1. Ca3Ag2In (space group P4/mmm): DFT-LDA theoretical electronic band gap 0.0 eV
2. tetragonal Sr3ScPt4 (space group P4/mmm): DFT (PBEsol) (remark: doubtful) density of electronic states g(E) within roughly 0.2 eV on either side of the Fermi level 0.425 states/eV per atom
3. orthorhombic FeCo10Ni (space group Pmm2), at 5 GPa: DFT (PBEsol) distance from Co to its farthest first-shell neighbor 2.462 Å, volume change -2.002 %
4. tetragonal LaYTa2O8 (space group I-4): HSE06 hybrid DFT ρ 7.527 g/cm³, mean nearest-neighbour distance 1.963 Å, lattice parameter a 5.301 Å, c-axis lattice parameter 11.27 Å, average distance from the La site to its 8 nearest neighbors 2.472 Å
5. rhombohedral Fe3CoSi4 (space group R3): DFT (PBEsol) K0 227 GPa
6. rhombohedral CsCrTe2 (space group R3m), under biaxial strain of -1% in the (0001) plane: r2SCAN meta-GGA magnetic moment per atom 0.8 μ_B/atom
7. monoclinic Ag2AlInO4 (space group P2/m): optB86b-vdW theoretical minimum direct band gap 0.942 eV
8. trigonal Pt5SSe8Te (space group P3m1), under biaxial strain of +2.25% in the (0001) plane: r²SCAN+D3(BJ) volume per atom 21 Å^3/atom